First-principles data

Compound  Space group  Theory  Shortest interatomic distance involving Sn [Å]
cadmium stannate  C2/m, #12  DFT-r2SCAN  2.016
SnZrO4  C2/c, #15  DFT-r2SCAN  1.998